Calculated properties

formula, space group, case, functional, remark, average electron effective mass [m₀]
Ga3AlAs4, Pmm2, -2% biaxial strain in the (100) plane, MS2, doubtful, 0.16
CuP2, P21/c, +2.4% uniaxial strain along [010], GGA-PBEsol, -, 0.73
Cd3ZnTe2Se2, Amm2, -1.2% uniaxial strain along [001], GGA-PBEsol, -, 0.05
SrPbSn2O6, #121, -, SCAN, -, 0.41
BiSbSe3, -, ultrathin sheet, GGA-PBEsol, -, 0.11
NaI, Fm-3m, -, GLLB-SC, -, 0.31
ZrSnS3Se, #156, +1.5% (0001) biaxial strain, r²SCAN+D3(BJ), -, 0.63
Ga2Al3NP4, #8, -0.5% (100) biaxial strain, GGA-PBEsol, -, 0.47
MgPbGe2N4, #8, -, rev-vdW-DF2, -, 0.56
Mg3CdZn4O8, Pm, -, GGA-PBE, -, 0.23
Ba2BiTaO6, #38, -, GGA-PBEsol, doubtful, 7.18
CdZn3Se4, P-43m, -, GGA-PBEsol, -, 0.08
Sr2ZrSnO6, #38, -, GGA-PBEsol, -, 0.32
ordered Zn0.5Cd0.5Ge0.5Si0.5O3, #146, +2% uniaxial deformation along [0001], r²SCAN, -, 0.28
ordered SnS1.75Se0.25, #160, -, GGA-PBEsol, -, 0.38
AlInGa4P4As2, #8, +1% (100) biaxial strain, GGA-PBEsol, -, 0.08